DFT results

compound & symmetry & system & theory & E_strained − E_unstrained [meV/atom] & stress along the uniaxial loading direction (positive for tension) [GPa] \\
\hline
Co2Al2Si & P-3m1 & -2% uniaxial strain along [0001] & MACE-MPA-0 (machine-learned potential) & 4.848 & -6.060 \\